DFT results

Within r²SCAN, Mg-decorated Σ3 (111)[1$\bar{1}$0] STGB of BCC Mo (1.45 solute atoms/nm²) (remark: this method missed its lab check) is found to have a segregation energy from its most stable site in bulk Mo (negative if bound) (most stable site) of -0.64 eV.